DFT results

According to HSE06, a C-for-La substitution (CLa) in rhombohedral lanthanum aluminum oxide (R-3c) has a nearest-neighbour C–O distance, charge state +1 of 1.27 Å, an off-centre displacement of the C atom at charge +1 of 1.60 Å, a nearest-neighbour C–O distance, charge state -1 of 1.34 Å, an off-centre displacement of the C atom at charge -1 of 1.10 Å, a nearest-neighbour C–O distance, charge state -2 of 1.51 Å and an off-centre displacement of the C atom at charge -2 of 1.15 Å.